{"formula": "undercoordinated Ge atom (three bonds to Si, one dangling bond) near the boundary between SiO2 and the (001) surface of relaxed Si0.75Ge0.25", "case": "0.6 Å deep in Si0.75Ge0.25, measured from interface 2", "xc": "HISS", "remark": "one site in one model; one charge is only metastable; the same calculation in HSE06 failed its lab check on Si and SiC", "transition level above valence band of Si0.75Ge0.25 (+1/0) [eV]": -0.21}
{"formula": "alpha-quartz SiO2", "sg": "P3221", "case": "Sb on Si's site, charge 0, spin 1/2, about C1 symmetry, nucleus: Si with 4 O at 1.60 to 1.63 Å, 3.08 Å from the atom with the most spin", "xc": "PBEsol on HSE06 geometries", "remark": "the isotropic part lacks core polarization", "isotropic ²⁹Si hyperfine coupling a [MHz]": 8.06, "axial ²⁹Si hyperfine coupling b (A∥ = a + 2b) [MHz]": -0.66}
{"formula": "gas-phase ion-pair formation e⁻ + MoMeF5 → MoF5⁻ + CH3⁺ + e⁻", "xc": "CCSD(T)//ωB97X-D3(BJ)", "remark": "not checked against measurements; a large triples correction", "thermochemical threshold energy at 0 K [eV]": 7.53}
{"formula": "the reaction MoO2(NH2)Cl* → MoO2(HCl)(NH)* on Mo/N-terminated β-Mo2N(001)", "xc": "optB88-vdW//rev-vdW-DF2", "remark": "this method puts whole depositions too far uphill", "reaction energy (each species adsorbed separately) [eV]": 2.70}
{"formula": "Si-I", "case": "tin–hydrogen complex (Sn_{Si}–H_{i}), charge 0, spin 1/2, about C3v symmetry, nucleus: H with 1 Si at 1.56 Å, part of the defect, 4.39 Å from the atom with the most spin", "xc": "PBEsol on HSE06 geometries", "remark": "this charge is never the stable one; sensitive to the k-mesh", "net spin on the atom (in its Voronoi cell) [electrons]": 0.037}
{"formula": "H2 adsorbate on Mo(321)", "xc": "RPBE//rev-vdW-DF2", "remark": "the same calculation in rev-vdW-DF2 missed its lab check on binding energies", "harmonic free energy of adsorption at 10 Pa (200 °C) [eV]": 0.69, "harmonic free energy of adsorption at 10 Pa (300 °C) [eV]": 0.88, "harmonic free energy of adsorption at 10 Pa (400 °C) [eV]": 1.08}
{"formula": "the gas-phase dissociation AlH(AsH3)⁺ → Al(AsH3)⁺ + H", "xc": "ωB97M-V//ωB97X-D3(BJ)", "remark": "not checked against measurements", "dissociation energy at 0 K [eV]": 1.17}
{"formula": "the sublimation 1/2 Ga2(C4H11N2)2(Me)4(s) → GaC6H17N2(g) (C4H11N2 has SMILES CC(C)(C)N[NH-])", "case": "molecular crystal, space group Pca21, 4 formula units per primitive cell, an ordered model of a disordered crystal", "xc": "r²SCAN-D4//rev-vdW-DF2", "remark": "the same calculation in rev-vdW-DF2 missed its lab check on differences between like compounds", "static sublimation energy (no vibrations) [kJ/mol]": 148.0, "sublimation enthalpy at 298 K (estimated as the static energy minus 2RT) [kJ/mol]": 143.1}
{"formula": "Heusler Cu2ZrAl", "sg": "Fm-3m", "case": "(110) top surface, current in that plane and perpendicular to [1-10], single crystal with fully diffuse surfaces", "xc": "r²SCAN + a Boltzmann size-effect model", "remark": "not checked against measurements; its bulk resistivity comes from a calculation that missed its lab check", "square-wire resistivity at 295 K (5 nm wide) [μΩ cm]": 32.9, "square-wire resistivity at 295 K (10 nm wide) [μΩ cm]": 25.2, "square-wire resistivity at 295 K (20 nm wide) [μΩ cm]": 21.1}
{"formula": "electron-induced heterolysis Rh(SiH3)(CO) → Rh(CO)⁺ + SiH3⁻ in the gas phase", "xc": "ωB97M-V//ωB97X-D3(BJ)", "remark": "not checked against measurements; unsure, as CCSD(T) disagrees", "thermochemical threshold energy at 0 K [eV]": 8.94}
{"formula": "cyclo[CCCH2CH2CH(O)CCHCH2] adsorbed on Ir(211)", "xc": "rev-vdW-DF2", "net Bader charge on the adsorbate [e]": -0.90, "work function change on adsorption (one adsorbate per 1.09 nm²) [eV]": -0.70, "highest harmonic wavenumber of the adsorbate [cm-1]": 2958}
{"formula": "MoOI4 adsorbed on tetragonal MoSi2(110) with mixed Mo/Si termination", "xc": "optB88-vdW//rev-vdW-DF2", "remark": "the same calculation in rev-vdW-DF2 missed its lab check", "adsorption energy (negative if bound) [eV]": -6.41, "formation energy (against Mo(s), HI(g), H2O(g) and H2(g)) [eV]": -7.74}
{"formula": "WF6 on O-precovered W(110) (half monolayer, threefold hollows, 2×1 periodicity)", "case": "associative (non-dissociative) adsorption at 0.88 nm⁻²", "xc": "rev-vdW-DF2", "shortest bond from adsorbate W to surface O [Å]": 2.04}
{"formula": "gas-phase dissociation dioxane → C4H7O2 (SMILES [CH]1COCCO1) + H", "case": "parent molecule: 1,4-dioxane", "xc": "ωB97M-V//ωB97X-D3(BJ)", "remark": "not checked against measurements", "bond dissociation energy at 0 K [eV]": 4.08}
{"formula": "gaseous c-C4F6", "case": "name: hexafluorocyclobutene", "xc": "ωB97X-D3(BJ)", "zero-point energy [eV]": 1.119}
{"formula": "hexagonal close-packed Ru", "case": "substitutional tin dopant", "xc": "PBEsol", "remark": "this method missed its lab check", "change in formation energy at a hydrostatic volume change of -1.5% [meV]": 189, "change in formation energy at a hydrostatic volume change of +1.5% [meV]": -186, "change in formation energy at -2% biaxial strain in the (001) plane [meV]": 271, "change in formation energy at +2% biaxial strain in the (001) plane [meV]": -270, "change in formation energy at -1% strain under uniaxial stress along [100] [meV]": 46, "change in formation energy at +1% strain under uniaxial stress along [100] [meV]": -51}
{"formula": "organosilicate glass (SiCOH) with CH3/Si = 2/3 (Si27C18O45H54 model)", "case": "reaction Si-O + HF → Si-F + H-O of one molecule with one Si-O bond, representative scissile bond of 1.63 Å, attacked Si center bearing 3 O and 1 C, departing O 2-fold coordinated by Si with a bond angle of 148°", "xc": "PBE0-D3(BJ) on r²SCAN+rVV10 geometries", "remark": "the glass is a bond-switching model; the highest of 2 saddles", "calculated gap of the cell at Γ (at the transition state) [eV]": 7.86}
{"formula": "acid ionization of [MoO2(OH)2(H2O)] to [MoO3(OH)]⁻ and H⁺ with loss of H2O in aqueous solution", "xc": "ωB97M-V/SMD//B3LYP-D4 with 12 explicit outer waters plus a DLPNO-CCSD(T) correction found without them", "remark": "the same calculation in ωB97M-V/SMD missed its lab check; the method's mean absolute error on like measurements is 1.9 log units", "pKa at 25 °C": -1.0}
{"formula": "electron-impact ion-pair formation from gas-phase GeH(OH)3 giving Ge(OH)3⁺ and H⁻", "xc": "PBE0-D3(BJ)//ωB97X-D3(BJ)", "remark": "not checked against measurements", "thermochemical threshold energy at 0 K [eV]": 10.49}
{"formula": "wurtzite AlN", "case": "zinc interstitial defect, in the lowest-energy configuration along its migration path", "xc": "r2SCAN", "remark": "a rival form or path lies close; not checked against measurements", "lowest principal value of the elastic dipole (positive if it expands the crystal) (charge 0) [eV]": 12.6, "middle principal value of the elastic dipole (positive if it expands the crystal) (charge 0) [eV]": 20.0, "highest principal value of the elastic dipole (positive if it expands the crystal) (charge 0) [eV]": 34.4}
{"formula": "adsorbed MoO2Cl2 on the Si0.5Ge0.5(100)-2×1 surface with singly H-terminated dimers (one H per dimer atom)", "case": "associative (non-dissociative) adsorption at 0.82 nm⁻²", "xc": "ωB97M-V//r²SCAN+rVV10", "remark": "not checked against measurements; one random arrangement of the alloy; at best metastable, as a reacted form is lower in r2SCAN+rVV10", "adsorption energy (negative if bound) [eV]": -0.52}
{"formula": "surface reaction AlH3Cl* → AlH3* + Cl* on the Al-terminated γ-TiAl(110) surface", "xc": "harmonic transition-state theory on rev-vdW-DF2", "remark": "this method missed its lab check on barriers; a bond is so stretched that an adsorbate may be little more than its pieces; the saddle has no imaginary mode on a rigid slab", "log10 of the forward rate constant in s⁻¹ (200 °C)": 3.9, "log10 of the forward rate constant in s⁻¹ (300 °C)": 5.4, "log10 of the forward rate constant in s⁻¹ (400 °C)": 6.5}
{"formula": "amorphous 3:1:2 indium-gallium-zinc oxide", "case": "Zn atom (bonded to 4 O; 3.76 Å from the defect) at interstitial H (charge +1; as a hydroxyl; nearest metals Zn at 2.5 Å, In at 2.5 Å, Zn at 2.7 Å, In at 2.8 Å and Ga at 3.5 Å)", "xc": "r2SCAN", "remark": "not checked against measurements; a learned potential made the glass; includes a lasting rearrangement of the glass; without the cell's charged background, about 0.2 eV higher per unit of positive charge; with the core hole its sign may differ", "initial-state Zn 1s binding-energy shift (relative to its element's mean in the defect-free film) [eV]": 0.05, "initial-state Zn 1s binding-energy shift (relative to the same atom without the defect) [eV]": 0.12}
{"formula": "CH3CH2CH2 adsorbed on the N-terminated (10-11) surface of ε-TaN", "xc": "rev-vdW-DF2", "net Bader charge on the adsorbate [e]": -0.45, "work function change on adsorption (one adsorbate per 1.12 nm²) [eV]": -0.53, "highest harmonic wavenumber of the adsorbate [cm-1]": 3027}
{"formula": "regular network O atom close to the interface in model 2 of amorphous SiO2 on amorphous InGaZnO4", "case": "3.4 Å into the amorphous InGaZnO4 from interface 2, total charge +1, reaction: O-H → H on another O, sought towards the channel's middle", "xc": "r²SCAN + transition-state theory with a kT/h prefactor", "remark": "one path at one site in one model; not checked against measurements", "log10 of the zero-point-corrected forward rate per second (at 125 °C)": 6.7, "log10 of the zero-point-corrected forward rate per second (at 400 °C)": 9.4}
{"formula": "CH3Cl* → CH3* + Cl* step on the Ni-terminated δ-Ni2Si(100) slab (axes b < a < c)", "xc": "rev-vdW-DF2", "remark": "this method missed its lab check", "activation barrier from the adsorbed reactant [eV]": 0.70, "energy of the transition state relative to the gas-phase reactant [eV]": -0.07}
{"formula": "amorphous In-Ga-O with In:Ga = 3:1", "case": "Ga atom (bonded to 4 O at 1.83 to 1.91 Å) (the lower in coupling of 2 such), melt-quench model no. 3, without defects", "xc": "r2SCAN", "remark": "such values missed their lab check; a learned potential made the glass; the sign means little, as η is near 1", "quadrupole coupling C_Q of ⁷¹Ga [MHz]": -8.9, "field-gradient asymmetry η": 0.96}
{"formula": "AlNi", "sg": "No. 221", "case": "freestanding 1.07-nm-thick (111)-oriented thin film, thickness 13 atomic layers, two Al-terminated surfaces, plus an ordered top-side H adlayer, areal density 7.1 at./nm², T = 300 K, I ∥ [1-21]", "xc": "r2SCAN", "remark": "not checked against measurements", "ballistic conductance per width (Fermi level shifted by -0.2 eV) [G₀/nm]": 9.05, "ballistic conductance per width (Fermi level shifted by -0.1 eV) [G₀/nm]": 9.71, "ballistic conductance per width (Fermi level shifted by +0.1 eV) [G₀/nm]": 9.56, "ballistic conductance per width (Fermi level shifted by +0.2 eV) [G₀/nm]": 9.36}
{"formula": "amorphous 1:3:6 indium-gallium-zinc oxide", "case": "H atom (neighbours Zn at 1.59 Å (which has 3 O), Zn at 1.73 Å (4 O), Ga at 2.13 Å (3 O); nearest O at 2.43 and 2.59 Å) at an O vacancy holding one H (charge 0; as H on metal; the missing O was bonded to 1 Ga and 2 Zn; nearest metals Ga at 1.7 Å, Zn at 1.8 Å, Zn at 2.2 Å, Zn at 2.6 Å and Ga at 3.2 Å)", "xc": "HSE06 on r²SCAN geometries", "remark": "not checked against measurements; a learned potential made the glass; this form is never the stable one in HSE06", "isotropic ¹H hyperfine coupling [MHz]": 204, "principal ¹H hyperfine value (smallest in size) [MHz]": 199, "principal ¹H hyperfine value (middle in size) [MHz]": 201, "principal ¹H hyperfine value (largest in size) [MHz]": 210}
{"formula": "HF pathway for Si–O cleavage of the SiO_xN_y model cluster Si(NH2)(OH)2-OSiH3 in water", "case": "with 3 extra explicit water molecules and 1 M etchant, via an associative route", "xc": "LC-ωPBE-D3(BJ)/SMD//B3LYP-D4", "remark": "this method missed its lab check; probably overstates the barrier, as another protonated group would leave first", "Gibbs energy barrier at 25 °C (largest rise from the reactants or any minimum reached first) [kJ/mol]": 72.1, "log10 of the Eyring rate per bond in s⁻¹ (25 °C, 1 mol/L of etchant)": 0.2}
{"formula": "first saddle point on the reaction path for Si–N bond breaking by water with H3PO4 assistance in the water-solvated SiN_x model cluster Si(OH)3-NH2", "case": "3 further explicit waters, etchant at 1 mol/L, associative path; at this point: Si-O forms", "xc": "B3LYP-D4/C-PCM", "Si-N distance (bond to the leaving group) [Å]": 1.835, "magnitude of the imaginary frequency [cm-1]": 68, "Si-O distance (forming bond) [Å]": 2.814, "angle between the forming bond and the bond to the leaving group [degrees]": 172}
{"formula": "melt-quenched amorphous InGaZnO4 (quench rate 270 K/ps)", "case": "O atom (bonded to 4 Zn; 3.70 Å from the defect) at an O vacancy holding two H (charge +2; as one H on metal and a hydroxyl; the missing O was bonded to 1 In, 1 Ga and 2 Zn; nearest metals Ga at 1.8 Å, Zn at 2.1 Å, In at 2.3 Å, Zn at 2.5 Å and Zn at 3.3 Å)", "xc": "LAK on r²SCAN geometries", "remark": "such values missed their lab check; a learned potential made the glass", "quadrupole coupling C_Q of ¹⁷O [MHz]": 2.17}